compound, symmetry, case, theory, result
LiGaSn2As4, I-4, under 3 GPa, GGA-PBE, calculated lowest direct bandgap 0.423 eV
Pd2Ni5, C2/m, spin-paired calculation, GGA-PBEsol, calculated E_gap 0.00 eV